{"formula": "reaction SiClI2* → SiClI* + I* on Ru/Si-terminated CsCl-type RuSi(110)", "xc": "RPBE//rev-vdW-DF2", "remark": "not checked against measurements", "energy change of the surface reaction, each species adsorbed on its own [eV]": -0.05}
{"formula": "bare TiN(100)", "case": "MoCl5 adsorbed on a full inhibitor layer of benzenethiol (bound by PhSH → C6H5S* + ½ H2; 2.8 per nm²), 1.78 nm² cell, gas at 10 Pa", "xc": "transition-state theory on optB88-vdW//r2SCAN+rVV10", "remark": "not checked against measurements; with estimated vibrations", "log10(θ) at adsorption-desorption equilibrium for the intact molecule, 400 °C, reactions ignored": 0.0}
{"formula": "Ni(OH)3(H2O)3⁻ (aq)", "case": "octahedral coordination, spin triplet", "xc": "B3LYP-D4/C-PCM with 12 explicit outer waters", "average Ni–O(hydroxide) bond length [Å]": 2.067, "average Ni–OH₂ bond length [Å]": 2.168, "average number of solute–outer water hydrogen bonds with the solute as donor": 7.5, "mean number of H-bonds accepted by the solute from the outer waters": 6.5}
{"formula": "amorphous InGaZnO4 generated with a cooling rate of 270 K/ps", "case": "In atom (neighbours O at 2.03, 2.13, 2.14, 2.14 and 2.59 Å; nearest metal In at 3.15 Å; 5.29 Å from the defect) at an O vacancy holding one H (charge 0; as H on metal; the missing O was bonded to 2 In, 1 Ga and 1 Zn; nearest metals Ga at 1.8 Å, Zn at 1.8 Å, In at 2.3 Å, In at 3.5 Å and In at 3.6 Å)", "xc": "LAK on r2SCAN geometries", "remark": "not checked against measurements; a learned potential made the glass; the isotropic part lacks core polarization; this form is never the stable one in HSE06", "Fermi contact term for ¹¹⁵In [MHz]": 223, "smallest-magnitude eigenvalue of the In-115 hyperfine matrix [MHz]": 202, "¹¹⁵In A-tensor principal value (middle by absolute value) [MHz]": 205, "A_max(¹¹⁵In) (hyperfine principal value of largest magnitude) [MHz]": 261}
{"formula": "short-circuited NiSi2(111)/ZnO(0001)/NiSi2(111) capacitor with a wurtzite film and Si-terminated electrodes", "case": "8 cation layers thick, fluorite-structure NiSi2 strained to match the film, single domain with abrupt interfaces", "xc": "PBEsol on r2SCAN+rVV10 geometries", "remark": "the same calculation in r2SCAN+rVV10 missed its lab check; carriers spilled into the film in r2SCAN+rVV10, so barriers and fields reflect a pinned band edge, not the interface; includes any change in the interface's bonding", "change in electron Schottky barrier height on polarization reversal (P away from minus toward the electrode) [eV]": -0.49}
{"formula": "(La, Ta) co-doped monoclinic HfO2 (P21/c) with 3.12% La and 3.12% Ta on the cation sites", "case": "zero stress, one Hf30LaTaO64 special quasirandom structure (SQS)", "xc": "r2SCAN+rVV10", "remark": "not checked against measurements", "K_VRH [GPa]": 178, "shear modulus (Voigt–Reuss–Hill average) [GPa]": 101}
{"formula": "amorphous Si30B8O72 (borosilicate glass, 4 B : 15 Si)", "case": "reaction B-O + H2O → B-OH + H-O of one molecule with one B-O bond, attack on B in one BO3 unit, breaking a representative 1.36 Å bond to the O that bridges 1 B and 1 Si at 125°", "xc": "r2SCAN+rVV10", "remark": "barely checked against measurements; the glass is a bond-switching model; probably about 0.2 eV too low, to judge by coupled cluster on molecules", "reaction barrier measured from the free molecule and the empty glass [eV]": 0.67, "energy barrier relative to the most stable pre-reaction complex at the bond [eV]": 1.11}
{"formula": "ZrO2:Mg (Pca2₁, 3.12% cation-site substitution, 1.56% of O sites vacant for charge balance)", "case": "(001) layer under equibiaxial strain of +2%, one Zr31MgO63 special quasi-random cell, domain-wall-free switching with interchange of spacer and polar sublayers", "xc": "r2SCAN+rVV10", "mean anion travel with respect to the cation sublattice [Å]": 0.489, "average dynamical charge per anion along the switching path [e]": -1.89}
{"formula": "regular Si-Si bond near the Si(001)/SiO2 interface (nitrided SiO2)", "case": "1.2 Å into the Si from interface 1, total charge 0, reaction: Si-Si + H2O → Si-OH + H-Si", "xc": "HSE06", "remark": "one path at one site in one model; not checked against measurements", "ΔE‡ (forward) [eV]": 2.15, "backward barrier [eV]": 1.47, "ΔE = E_final − E_initial [eV]": 0.68}
{"formula": "elementary step H* + Ti(CH3CH(CH2)CH3)F3* → CH3CH(CH3)CH3* + TiF3* on Al3Ti(110) (Al termination)", "xc": "r2SCAN+rVV10//rev-vdW-DF2", "remark": "this method puts whole depositions too far uphill; may include the slab's own magnetism", "energy change of the surface reaction, each species adsorbed on its own [eV]": -0.03}
{"formula": "gas-phase reaction GaCl2(NH2)⁻ → GaCl(NH2) + Cl⁻", "xc": "ωB97M-V//ωB97X-D3(BJ)", "remark": "not checked against measurements", "fragmentation energy at 0 K [eV]": 1.90}
{"formula": "CH2 adsorbed on the clean Si-Co-Si-terminated CoSi2(111) surface", "case": "non-dissociative adsorption, θ = 0.91 nm⁻²", "xc": "r2SCAN+rVV10", "surface distortion energy [eV]": 0.13, "adsorbate distortion energy [eV]": 0.20, "adsorbate-slab interaction energy, excluding deformation energies [eV]": -4.68, "E_c^nl contribution to E_ads [eV]": -0.14, "change in zero-point vibrational energy on adsorption [eV]": 0.21, "highest harmonic wavenumber of the adsorbate [cm⁻¹]": 3146}